Computed values

Task: estimate the HSE06 hybrid DFT result for a sheet of GeBi2Te4.
Answer: calculated band gap E<sub>g</sub> 1.36 eV

Q: What does DFT-LDA give for Mg2Zn3O5 in Imm2?
A: The directionally averaged hole effective mass (harmonic mean) is 1.198 m_e.

Task: estimate the WC result for Zn<sub>2</sub>SSe in R3m, No. 160.
Answer: calculated band gap E<sub>g</sub> 1.40 eV

Q: What does rev-vdW-DF2 give for PbZnS2 in P-6m2?
A: The directionally averaged hole effective mass (harmonic mean) is 1.363 m_e.

Task: estimate the GFN1-xTB (tight binding) result for a 2D form of ZrPtS<sub>4</sub> (uniaxially strained by -0.8% along a shortest lattice vector).
Answer: calculated smallest direct gap 0.967 eV

Task: estimate the DFT-LDA result for AlGaAs<sub>2</sub> in F-43m, No. 216 (remark: doubtful: it includes the strain energy of another functional's geometry).
Answer: ΔE vs. P-4m2 order -1.177 meV per atom

Task: estimate the SevenNet-0 (machine-learned potential) result for GeHfO<sub>4</sub> in Cmmm, No. 65.
Answer: min. optical phonon freq. at Γ (imag. as negative) 133.3 1/cm

Task: estimate the PET-OMat-S (machine-learned potential) result for InAlPAs in Pmm2, No. 25.
Answer: volume 24.8 Å^3/atom

Task: estimate the DFT (PBEsol) result for InYAl<sub>2</sub>N<sub>4</sub> in P-42m, No. 111.
Answer: B<sub>0</sub> 156 GPa

Q: What does PET-MAD-S 1.6+D3(BJ) (machine-learned potential) give for InBNAs in P-6m2, No. 187?
A: The B<sub>0</sub> is 68 GPa.

Q: What does r2SCAN meta-GGA give for SrTi2SnS6 in P4/mmm (remark: doubtful: it includes the strain energy of another functional's geometry)?
A: The formation energy per atom is -1.25 eV/atom.

In experiments on ZrV2 (Fd-3m), the band gap is 0 eV (a metal, no gap).
Q: What does rVV10 give for C15 ZrV<sub>2</sub> in Fd-3m, No. 227?
A: The calculated band gap E<sub>g</sub> is 0.00 eV.

Task: estimate the DFT (PBE) result for Ti3Nb2N5 in R-3m (-3.6% biaxial strain in the (10-10) plane).
Answer: volume 9.7 Å^3/atom

Q: What does vdW-DF-cx give for MgSnO<sub>2</sub> in P4/nmm, No. 129?
A: The volume is 17.4 Å^3/atom.

Q: What does HSE06 hybrid DFT give for PbTi2SnO6 in P4/mmm (at 6 GPa)?
A: The calculated band gap E<sub>g</sub> is 2.19 eV.

Q: What does SevenNet-l3i5 (machine-learned potential) give for TaNb2CN2 in Cm?
A: The B<sub>0</sub> is 294 GPa.

Task: estimate the r2SCAN+rVV10 result for Sn<sub>4</sub>PtSe<sub>10</sub> in P-3m1, No. 164 (+2% [11-20] uniaxial strain).
Answer: strain energy 3.148 meV per atom and σ (uniaxial, tension positive) 1.939 GPa

Task: estimate the DFT (PBEsol) result for Pt<sub>3</sub>Cd<sub>3</sub>Sn<sub>2</sub> in Pmm2, No. 25.
Answer: calculated band gap E<sub>g</sub> 0.00 eV

Task: estimate the DFT (PBE) result for Cu<sub>6</sub>In<sub>3</sub>Al<sub>2</sub>GaO<sub>12</sub> in P-31m, No. 162.
Answer: volume 12.3 Å^3/atom

Task: estimate the DFT (PBE) result for Ti<sub>5</sub>Cr<sub>2</sub>N<sub>7</sub> in C2/m, No. 12 (C2/m ordered phase, 33% dissimilar pairs).
Answer: magnetization M 0.30 Bohr magnetons per atom

Q: What does rev-vdW-DF2 give for ScSbSe<sub>2</sub>Te<sub>2</sub> in P-6m2, No. 187?
A: The formation energy per atom is -0.55 eV/atom.

Task: estimate the rSCAN result for rhodochrosite (MnCO3) in R-3c (spins ferromagnetic).
Answer: magnetization M 1.00 Bohr magnetons per atom

Task: estimate the DFT (PBEsol) result for Sr<sub>2</sub>BiNbO<sub>6</sub> in Amm2, No. 38.
Answer: B<sub>0</sub> 40 GPa

Q: What does DFT (PBE) give for Mg<sub>2</sub>PCl in P3m1, No. 156?
A: The formation energy per atom is -1.08 eV/atom.

Q: What does CHGNet 0.3.0 (machine-learned potential) give for SiSn in F-43m, No. 216 (at a pressure of 2 GPa)?
A: The volume is 27.0 Å^3/atom.

Q: What does PET-OMat-S (machine-learned potential) give for Mg<sub>3</sub>ZnO<sub>4</sub> in Pm-3m, No. 221 (biaxially strained by +2% in the (001) plane, cell otherwise fixed) (remark: without LO-TO splitting)?
A: The highest-frequency Γ mode without LO–TO splitting is 498 1/cm.

Q: What does r2SCAN meta-GGA give for a 2D form of VOBr (isotropic in-plane strain of +1%)?
A: The calculated band gap E<sub>g</sub> is 0.28 eV.

Task: estimate the RPBE result for a 2D form of GaGe<sub>2</sub>SbS<sub>5</sub> (with the lattice vectors of ScGe<sub>2</sub>SbS<sub>5</sub>) (remark: doubtful).
Answer: electron affinity 4.83 eV

Task: estimate the r2SCAN+D4 result for MgSiAs<sub>2</sub> in Pna2<sub>1</sub>, No. 33 (with the lattice vectors of MgSiP<sub>2</sub>).
Answer: electron effective mass 0.48 m_e

Q: What does DFT-LDA give for Hf<sub>2</sub>S<sub>2</sub>SeTe in P3m1, No. 156 (remark: doubtful: it includes the strain energy of another functional's geometry)?
A: The formation energy per atom is -1.37 eV/atom.

Q: What does SevenNet-l3i5 (machine-learned potential) give for Zn<sub>5</sub>S<sub>4</sub>Te in I-4m2, No. 119 (under biaxial strain of -3% in the (001) plane)?
A: The strain energy is 8.970 meV per atom and the average in-plane stress (σ<sub>xx</sub> + σ<sub>yy</sub>)/2 (tensile > 0) is -2.245 GPa.

Task: estimate the HSE06@PBE result for a sheet of BiSb3Te6.
Answer: calculated band gap E<sub>g</sub> 1.13 eV